crystal  symmetry  system  functional  bulk modulus [GPa]
cubic HfFeCo4 intermetallic  No. 216  -  PET-OMat-S (machine-learned potential)  166
tetragonal Ti4Co5Al intermetallic  No. 123  -  PET-OMat-S (machine-learned potential)  155
rhombohedral Sc4PtAg2Ga intermetallic  No. 166  -  r2SCAN  102
CdIn2Se4  P-42m  -  PET-OMat-S (machine-learned potential)  28
orthorhombic C3 Hf3 Mo1 N1  No. 38  -  PET-MAD-S 1.6 (machine-learned potential)  237
orthorhombic barium zinc oxide (BaZn2O3)  No. 71  -  LDA  144
rhombohedral lead zinc selenide (Pb3ZnSe4)  No. 166  -  GFN1-xTB (tight binding)  76
monoclinic Br2 Cl1 Cs2 I1 Pd1  No. 6  -  PET-OMat-S (machine-learned potential)  8
cubic beryllium cadmium mercury telluride (Be6CdHgTe8)  No. 216  -  MACE-MPA-0 (machine-learned potential)  61
tetragonal Ba1 F1 In1 Si1  No. 129  -  PET-MAD-S 1.6 (machine-learned potential)  43
hexagonal magnesium zinc selenide (MgZnSe2)  No. 187  -  r2SCAN  56
rhombohedral sodium aluminum tantalum oxide (NaAl2TaO6)  No. 148  -  MACE-MPA-0 (machine-learned potential)  135
tetragonal Sr3ScPt4 intermetallic  No. 123  -  SevenNet-0 (machine-learned potential)  58
orthorhombic Re3Fe3Ga2 intermetallic  No. 47  -  MACE-MPA-0 (machine-learned potential)  215
VMo2NbO8  P2/m  -  PET-MAD-S 1.6 (machine-learned potential)  234
LaLuNi4Ga2  P-6m2  -  PBEsol  100
tetragonal zirconium nickel silicide (ZrNi2Si5)  No. 139  -  MACE-MPA-0 (machine-learned potential)  112
hexagonal scandium molybdenum boride (ScMo2B6)  No. 191  -  r2SCAN  274
tetragonal Bi1 F1 S1  No. 129  in the YSF lattice  HSE06  156
Ni3Co4Al  P4/mmm  -  MACE-MPA-0 (machine-learned potential)  190
CoIn  Pm-3m  -  vdW-DF-cx  147
delafossite AgScO2  -  -  PBEsol  137
Ru4Co2PdNi  Amm2  -  r2SCAN  249
tetragonal copper vanadium silicide (CuV2Si2)  No. 127  -  SevenNet-0 (machine-learned potential)  167